{"compound": "WRe3C2", "space_group": "P6_3/mmc, #194", "method": "PBEsol", "shear modulus [GPa]": 255, "Young's modulus [GPa]": 634}
{"compound": "Ca2HgSi", "space_group": "Fm-3m, #225", "method": "r²SCAN", "shear modulus [GPa]": 34, "Young's modulus [GPa]": 82}
{"compound": "BiCrO3", "space_group": "C2/c", "method": "r2SCAN+U", "shear modulus [GPa]": 83, "Young's modulus [GPa]": 208}
{"compound": "CaRhSn2", "space_group": "Cmcm, #63", "method": "r²SCAN", "shear modulus [GPa]": 39, "Young's modulus [GPa]": 99}